Calculated properties

bare (0001) face of ruthenium, reaction Ru(tmm)(CO)3 → Ru(tmm)(CO)2* + CO* (Ru(tmm)(CO)3 = tricarbonyl(trimethylenemethane)ruthenium) at a full inhibitor layer of diethyl disulfide (bound by Et2S2 → 2 C2H5S*; 2.5 per nm²), surface cell area 1.57 nm², p = 10 Pa / transition-state theory on r2SCAN+rVV10 (remark: not checked against measurements; from a constrained structure, not a true saddle; the inhibitors move aside, over an unknown barrier; the top may be a constrained point on the way into the layer; with estimated vibrations) / activation energy of the reaction from the adsorbed state, from the local Arrhenius slope at 250 °C 0.75 eV / log10 A (s⁻¹), reaction from the adsorbed state, 250 °C 12.5 / common logarithm of the forward reaction rate coefficient (per second, from the adsorbed state) at 250 °C 5.2 / log10 of the back-reaction rate constant in s⁻¹ at 250 °C -1.6 / log10 of the forward turnover frequency in s⁻¹ at 250 °C, neglecting the reverse reaction -5.2